When an Er_Mo center in 2H-MoS₂ (space group P6₃/mmc) is calculated with HSE06 + a hydrogenic model with r2SCAN's band mass (remark: not checked against measurements; 4f levels left out), the transition level ε(0/−) measured from the VBM is 0.09 eV and the transition level ε(0/−) measured down from the CBM is 1.36 eV.

We ran rev-vdW-DF2//r2SCAN+rVV10 on the reaction NH2(surface) + 1/2 Cl2(g) → Cl(surface) + 1/2 N2(g) + H2(g) on Cl-substituted AlN(0001) (3.0 NH₂ replaced per nm², top Al initially 75% NH₂-capped and 25% NH₃-capped) (surface area of 1.00 nm² per cell) (remark: not checked against measurements; the polar slab has an unscreened field) and found that its mean differential reaction energy over the range from zero to this coverage is -0.98 eV.

We ran r2SCAN+rVV10 on the reaction O-Sn(NMe2)3* + H2O → O-Sn(NMe2)2(OH)* + HNMe2 (co-reactant's ligand exchange; following O-H* + Sn(NMe2)4 → O-Sn(NMe2)3* + HNMe2; the grafted Sn is bonded to two O of the surface) on amorphous InGaZnO4 with 6.9 OH per nm² (1.16 nm² cell) (remark: not checked against measurements; one patch of a glass that a learned potential made) and found that its adsorption energy before reaction (negative if bound) is -0.85 eV, its energy change on going from the separated reactants to the separated products is -0.32 eV, its reaction energy at the most stable site found, from separated reactants to separated products is -0.41 eV, its reaction energy excluding product desorption (separated reactants to adsorbed products) is -1.43 eV and its desorption energy of the gaseous product is 1.12 eV.

We ran DFT (LDA) on an 8-layer stack of H-MoTe2 in AbA BcB CaC AbA BcB CaC AbA BcB stacking (registry given bottom first, anions in caps) (remark: not checked against measurements; the LDA lacks long-range dispersion) and found that its interlayer binding energy Eb per interface is 13.66 meV/Å².

When Si-site Sn impurity at the 90-degree Shockley partial dislocation in Si (space group Fd-3m) (Burgers vector 1/6⟨112⟩, line along ⟨110⟩, glide plane (111), core structure: glide set, with the single-period reconstruction, one defect per 15.4 Å of line) is calculated with HSE06 on r2SCAN geometries (remark: the same calculation in r2SCAN missed its lab check), the binding energy to the dislocation (positive = attractive) at a Fermi level 0.1 eV above the VBM is 0.49 eV and the binding energy to the dislocation (positive = attractive) at a Fermi level 0.98 eV above the VBM is 0.49 eV.

When gaseous [Mo(OMe)5]2 is calculated with ωB97M-V//PBE0-D3(BJ) (remark: spin-contaminated; a ground state's spin is unsure), the ground-state spin multiplicity is 1.

We ran r2SCAN-D4//PBE0-D3(BJ) on the gas-phase reaction SiH3Br → SiH3 + Br and found that its bond dissociation enthalpy at 298 K is 373.8 kJ mol⁻¹.

When slip by [100] on (001) in RhSi (space group P213) (between atomic planes 1.43 Å apart) is calculated with DFT-r2SCAN, the Burgers vector magnitude of the slip is 4.683 Å.

When cyclo[C(C(CH3)2)CHCHC(CH2)CHCH] adsorbed on Ru(0001) is calculated with rev-vdW-DF2, the minimum bond length from adsorbed-species carbon to surface ruthenium is 2.10 Å and the maximum C-C bond length within the adsorbate is 1.52 Å.

When the band of the C-C stretch of CH3 bonded to C (mixed with the rock of CH3 bonded to C; skeletal bend at S bonded to C and three Co; one mode per cell) at the reacting site after the step EtSH → SEt* + H* (EtSH dissociates at a bond to H) on bare Co(0001) (0.8 nm² cell) is calculated with rev-vdW-DF2 (remark: not checked against measurements; the product may have lower forms), the out-of-plane IR intensity per cell is 0.9 km/mol.

When a Fe_Si center in zincblende Si₀.₅Ge₀.₅ (atomically ordered alloy, net magnetization 5 μB/cell (q = -1), 4 μB/cell (q = -2)) is calculated with DFT-r2SCAN (remark: one charge would lose its carrier to a band; this method missed its lab check), the transition level ε(−/2−) measured from the VBM is 0.87 eV and the transition level ε(−/2−) measured down from the CBM is -0.09 eV.

We ran DFT-r2SCAN on Zr on Zn's site in wurtzite ZnO (space group P63mc) (charge +2) and found that its q_Bader(O) averaged over 4 atoms 2.0 Å from the defect center is -1.29 e, its Bader partial charge q on one oxygen atom lying 3.0 Å from the defect center is -1.30 e, its q_Bader(Zn) averaged over 6 atoms 3.3 Å from the defect center is 1.27 e and its q_Bader(Zn) averaged over 4 atoms 3.4 Å from the defect center is 1.28 e.

When a surface O atom (bonded to Hf, and to Si of the adsorbate; accepting an H bond from O; level with the adsorbate-free surface's top heavy atom) beside the adsorbed product of the step O-H* + SiCl4 → O-SiCl3* + HCl on hydroxylated monoclinic HfO₂(-111) surface (2.3 terminal OH/nm², 2.3 bridging OH/nm²) (areal coverage of 0.76 per square nanometer) is calculated with HSE06 ΔSCF on r2SCAN+rVV10 geometries (remark: its lab check passed, but had no case like this; the product may have lower forms), the O 1s XPS peak position on a binding-energy scale zeroed at the adsorbate-free surface's vacuum level and calibrated with one measured line is 535.33 eV and the binding energy offset of the oxygen 1s photoemission peak from the substrate's own peak is 0.14 eV.

When an adjacent V_W–H_ad pair in a free-standing 2H-WSe₂ monolayer is calculated with r2SCAN+rVV10, the thermodynamically stable charge state with the Fermi level at mid-gap is 0.00 e.

We ran DFT-PBEsol on rs-MgO (16-f.u. supercell, 2 Mg replaced with Be) (one quasi-random cell, (111) film at -1% biaxial strain, space group P1, pseudocubic axes a ≤ b ≤ c, single domain at 0 K and fixed strain) (remark: the same calculation in r2SCAN+rVV10 missed its lab check; r2SCAN+rVV10 misses the rise in permittivity seen in real (Be,Mg)O films) and found that its smallest principal value of the zero-frequency dielectric tensor is 9.50, its second-largest eigenvalue of the total (electronic + ionic) dielectric tensor is 10.4 and its largest eigenvalue of the static dielectric tensor is 10.7.

We ran DFT-HSE06 on Ta₂OsB₂ (space group P4/mnc) (cell and coordinates from the r²SCAN meta-GGA) and found that its vF (Fermi-surface average) is 4.38 ×10⁵ m/s.

We ran G0W0@r2SCAN on r2SCAN+rVV10 geometries on wurtzite GaN ((0001) film at 0% biaxial strain) (remark: the same calculation in HSE06 missed its lab check) and found that its calculated bandgap is 3.60 eV.

We ran ωB97M-V//ωB97X-D3(BJ) on the gas-phase dissociative ionization e⁻ + Sn(vinyl) → Sn⁺ + C2H3 + 2 e⁻ (remark: not checked against measurements) and found that its reaction threshold energy from thermochemistry at 0 K is 9.69 eV.

When OH⁻ attack on cluster-modeled low-k organosilicate (SiF₃-CH₃) in water with Si-C bond rupture (6 additional explicit H₂O, etchant at 1 mol L⁻¹, associative reaction path) is calculated with ωB97M-V/SMD//B3LYP-D4 (remark: this method missed its lab check), the relative electronic energy of the pre-reactive complex (separated reactants set to zero) is -14.9 kJ mol⁻¹, the electronic energy of the first transition state (Si–O bond formation with hydrogen transfer) with respect to the isolated reactants is -8.7 kJ mol⁻¹, the relative electronic energy of the adduct intermediate (separated reactants set to zero) is -117.3 kJ mol⁻¹, the electronic energy of the second transition state relative to the separated reactants (Si-O forms, Si-C breaks and H transfer) is 30.2 kJ/mol and the electronic energy change from the isolated reactants to the product complex is -209.5 kJ mol⁻¹.

We ran HSE06 on r2SCAN geometries on an In atom (neighbours O at 2.10, 2.15, 2.15, 2.16 and 2.28 Å; nearest metal Ga at 3.01 Å; 2.02 Å from the defect) at an O vacancy (charge +1; the missing O was bonded to 2 In and 2 Ga; nearest metals Ga at 1.7 Å, In at 2.0 Å, In at 2.4 Å, Ga at 2.5 Å and Ga at 3.4 Å) in indium gallium oxide (amorphous, 1 In per 2 Ga) (remark: a learned potential made the glass; this form is never the stable one in HSE06) and found that its s-orbital spin population in the atom's PAW sphere is 0.045 electrons, its np↑ − np↓ within the atomic PAW sphere is 0.044 electrons and its d-orbital spin population in the atom's PAW sphere is 0.016 electrons.

We ran PBEsol ΔSCF on r2SCAN+rVV10 geometries on a C atom (in C2H6N; bonded to 3 H and N; one of 2 alike) of the adsorbed product of the step SiMe3* → SiMe2* + Me* (earlier: SiMe3(NMe2) dissociates at its bond to NMe2) on clean (111) surface of iridium (areal coverage of 0.98 per square nanometer) (remark: not checked against measurements; the product may have lower forms) and found that its C 1s core-level shift vs. C bound to 3 H and N in gas-phase DMATMS after adding the work function of the adsorbate-free surface is -0.59 eV.

We ran PBEsol on rescaled r2SCAN geometries on a free-standing [001] NW (diameter 0.48 nm) of TiSi (space group Pnma) (modeled as a periodic Ti₃Si₃ cell of 6 atoms) (remark: partly reconstructed from the ideal cut; functionals differ widely on its moments) and found that its maximum magnetic moment per atomic site is 0.00 μB.

When MeCHO adsorbed on amorphous Al2O3 with 7.2 OH per nm² (coverage 0.90 per nm², intact) is calculated with r2SCAN+rVV10 (remark: one small patch, and a learned potential made the glass; the surface is metastable, as it has a lower form; at best metastable, as a reacted form is lower in r2SCAN+rVV10), the Q_Bader(adsorbate), net is 0.00 e and the vacuum-level change caused by the adsorbate is -0.80 eV.

We ran ωB97X-D3(BJ) on the product complex of the gas-phase silylation Ru(EtCp)(dmpd) + SiH4 → Ru(SiH3)(dmpd) + EtCpH (singlet; EtCpH: 1-ethylcyclopentadiene, dmpd: 2,4-dimethylpentadienyl) and found that its relative entropy at 298 K and 1 bar (vs. separated reactants) is -166.3 J/(mol K), its bond length d_C–Si of the additional bond between the two reacting species is 2.72 Å, its Mayer bond index of the additional C–Si bond joining the two reactants is 0.14 and its overall charge on the first reactant's atoms by Hirshfeld (stockholder) partitioning is 0.15 e.

We ran rev-vdW-DF2 on interstitial H in the Rh(110) subsurface (H coverage of 1.6 atoms/nm², most favorable site 2.15 to 4.3 Å beneath the surface) and found that its maximum relaxation distance of any host atom is 0.05 Å and its host-lattice distortion energy E_dist is 0.09 eV.

We ran RPBE//r2SCAN+rVV10 on the etch step (*Ge)2(*GeCl)GeCl + H(g) → (*Ge)(*GeCl)GeHCl + *Ge• (H• breaking the Ge-Ge back bond) on Cl-terminated Ge(100)-(2×1), one Cl per dimer atom (surface area of 1.28 nm² per cell) (remark: not checked against measurements; its electronic state is in doubt) and found that its reaction energy ΔEr from the isolated reactants to the product is -0.80 eV.

When an O atom (bonded to 3 In and 1 Zn; 3.44 Å from the defect) at interstitial H (charge +1; as a hydroxyl; nearest metals Zn at 2.2 Å, In at 2.6 Å, In at 2.7 Å, In at 2.8 Å and In at 2.9 Å) in amorphous In-Ga-Zn oxide (In:Ga:Zn = 10:1:1) is calculated with HSE06 on r2SCAN geometries (remark: such values missed their lab check; a learned potential made the glass), the ¹⁷O NMR quadrupolar coupling parameter C_Q is 2.52 MHz.

When the reaction MoCl5 → MoCl4* + Cl* at a full inhibitor layer of pentanenitrile (bound by BuCN → C5H8N* + ½ H2; 2.7 per nm²) on bare tungsten(110) (A = 1.48 nm² per cell) is calculated with r2SCAN+rVV10 (remark: an unconfirmed saddle; the inhibitors move aside, over an unknown barrier), the Mo–Cl distance between the reacting atoms in the transition state is 3.10 Å, the Mo–W distance between the reacting atoms in the transition state is 2.97 Å and the Cl–W distance between the reacting atoms in the transition state is 2.58 Å.

We ran DFT-r2SCAN on an In atom (bonded to 5 O; 3.24 Å from the defect) at an O vacancy holding two H (charge 0; as two H on metals; the missing O was bonded to 2 In, 1 Ga and 1 Zn; nearest metals Ga at 2.0 Å, In at 2.4 Å, Zn at 2.4 Å, In at 2.5 Å and In at 3.2 Å) in amorphous In-Ga-Zn oxide (In:Ga:Zn = 4:1:1) (remark: not checked against measurements; a learned potential made the glass; with the core hole its sign may differ) and found that its initial-state contribution to the In 1s binding energy shift from the average over In atoms in the defect-free film is -0.17 eV and its In 1s binding energy shift without final-state effects, relative to the same atom in the absence of the defect is -0.37 eV.

We ran ωB97M-V//ωB97X-D3(BJ) on the gas-phase dissociation ZnMe(OMe)⁻ → ZnMe + OCH3⁻ (remark: not checked against measurements; the ion is at best metastable) and found that its ΔE_diss(0 K) is 2.04 eV.

When the bimolecular gas-phase exchange WCl₆ + Zn(C₂H₅)₂ → W(C₂H₅)Cl₅ + Zn(C₂H₅)Cl is calculated with ωB97X-D3(BJ), the ΔSr(T = 298 K, P = 1 bar) is 16.8 J/(mol K) and the vibrational zero-point term in ΔrH is 2.5 kJ mol⁻¹.

We ran DFT-r2SCAN on a Zn atom (bonded to 4 O; 3.79 Å from the defect) at an O vacancy (charge +2; the missing O was bonded to 2 In and 2 Zn; nearest metals Zn at 1.8 Å, In at 2.3 Å, Zn at 2.9 Å, In at 2.9 Å and Zn at 3.2 Å) in amorphous oxide with a metal composition of In:Ga:Zn = 2:1:2 (remark: such values missed their lab check; a learned potential made the glass) and found that its ⁶⁷Zn C_Q is 19.2 MHz and its η (EFG) is 0.82.